monoclinic HfO2, Mo substituting for Hf (Mo_Hf), N↑ − N↓ equivalent to 0 μB at q = +2 and 1 μB at q = +1 | HSE06 (remark: such energies were too low in their lab check) | vertical emission energy for radiative electron capture at charge state +2 2.82 eV | vertical defect-to-conduction-band transition energy, initial charge +1 4.69 eV